{"compound": "gallium rhenium iodide (GaReI6)", "space_group": "P-1", "method": "r2SCAN+rVV10", "density [g/cm³]": 5.17, "E_compound − E_competing phases [meV per atom]": 24, "E_coh [eV per atom]": 2.75}
{"compound": "CoRhBi intermetallic", "space_group": "Cmcm", "method": "r2SCAN+rVV10", "G-modulus [GPa]": 39, "E [GPa]": 107}